Simulation summary

Ag2ScAsSe4 (space group Imma) by DFT (r2SCAN) => V_zz at the Sc nucleus -0.78 ×10²¹ V/m², EFG asymmetry parameter η at the Sc site 0.56, magnitude of C_Q(Sc) 4.16 MHz, highest Sc NQR frequency 0.862 MHz, V_zz at the As nucleus 1.90 ×10²¹ V/m², EFG asymmetry parameter η at the As site 0.88